Computed values

According to r²SCAN+rVV10 with HSE06 band edges, V_{S} in SnAg₂Te₂S (space group Cmc2₁) (remark: further charges may be stable) has a double acceptor level (−1/−2) above Ev of 0.21 eV and a double acceptor level (−1/−2) below Ec of 0.38 eV.
According to HSE06 hybrid DFT, the (Hᵢ–Al_{Ti}) defect complex in anatase (TiO₂) has a donor level (+1/0) above Ev of 0.66 eV and a donor level (+1/0) below Ec of 2.99 eV.
According to HSE06 hybrid DFT, the (In_{Ga}–Fe_{Ga}) defect complex in β-Ga₂O₃ has a donor level (+1/0) above Ev of 0.68 eV, a donor level (+1/0) below Ec of 3.50 eV, an acceptor level (0/−1) above Ev of 3.77 eV and an acceptor level (0/−1) below Ec of 0.41 eV.
At the r²SCAN with HSE06 band edges level, Al_{Hf} in SnHfO₄ (space group Cmmm) (remark: further charges may be stable) shows an acceptor level (0/−1) above Ev of 1.06 eV and an acceptor level (0/−1) below Ec of 3.06 eV.